DFT results

Within RPBE, SiH2/(2×2)-O/Ru(0001) with a quarter monolayer of hcp-site O (molecular adsorption, coverage 0.99 nm⁻²) (remark: a bond of the surface opens) is found to have a minimum Si-Ru distance between adsorbate Si and surface Ru of 2.42 Å.
Within rev-vdW-DF2, SiCl2I on Ru/Si-terminated RuSi(110) (CsCl prototype) is found to have a nearest surface Ru distance from adsorbate Si of 2.35 Å, a nearest surface Ru distance from adsorbate I of 2.78 Å, an intra-adsorbate Cl–Si bond length of 2.09 Å and an intra-adsorbate Si–I bond length of 2.66 Å.
Within r²SCAN+rVV10, Si(OEt)4 adsorbed on bare RuAl(110) (coverage 1.00 per nm², intact) (remark: at best metastable, as a reacted form is lower in r2SCAN+rVV10) is found to have a minimum Si-Ru distance between adsorbate Si and surface Ru of 2.40 Å, a minimum O-Ru distance between adsorbate O and surface Ru of 2.23 Å, a minimum O-Al distance between adsorbate O and surface Al of 1.89 Å, a largest Δd(Si-O) on adsorption of 0.284 Å and a largest Δd(C-H) on adsorption of 0.030 Å.